First-principles data

Calculations on NiBi2O6 in P42/mnm with r2SCAN meta-GGA yield a density of states N(E) averaged over approximately EF ± 0.4 eV of 0.330 states/eV per atom, a spin polarisation in the vicinity of the Fermi level of -9.68 % and a highest spin moment of any atom of 1.623 μ_B.
With r2SCAN meta-GGA, we obtain for Fe-site Co (Co(Fe)) in FePt2Ni in No. 123 (with 12.5% cobalt) a density of states N(E) averaged over approximately EF ± 0.4 eV of 0.636 states/eV per atom, a spin polarisation in the vicinity of the Fermi level of -54.37 %, a net spin magnetization integrated over the cell of 38.8 μ_B and a highest spin moment of any atom of 3.407 μ_B.